Computed values

adsorbate-free cubic-phase TaN(100) with structural distortion, surface Ta atom (bonded to 5 N, and to N of the adsorbate; 0.6 Å below the adsorbate-free surface's top heavy atom; one of 3 alike) beside reacted Sn(NMe2)4 (split into C6H18N3Sn (on Ta) and C2H6N (on Ta)), coverage 0.65 × 10¹⁴ cm⁻² by RPBE ΔSCF on r²SCAN+rVV10 geometries (remark: its lab check passed, but had no case like this; the thin slab distorts; the surface is metastable, as it has a lower form; the slab is probably too thin, so it may be 0.4 eV off; other products may be lower) => core-level Ta 4f7/2 binding-energy shift (relative to the substrate's own line) -0.05 eV